{"formula": "Lu2AsPO8", "sg": "I-4m2", "case": "+1.6% biaxial strain in the (100) plane", "xc": "PBE0@PBE", "calculated band gap [eV]": 6.9}
{"formula": "rhombohedral Li2CdMn3O8", "sg": "R-3m", "case": "+3% equibiaxial strain in (11-20)", "xc": "PBE+U", "calculated band gap [eV]": 1.2}
{"formula": "monoclinic PbCd3Se2Te2", "sg": "Cm", "xc": "GLLB-SC", "calculated band gap [eV]": 1.6}
{"formula": "monoclinic Ga4TeSe2S", "sg": "Cm", "case": "+2.4% biaxial (001) strain at constant perpendicular cell length", "xc": "HSE06@PBE", "calculated band gap [eV]": 1.1}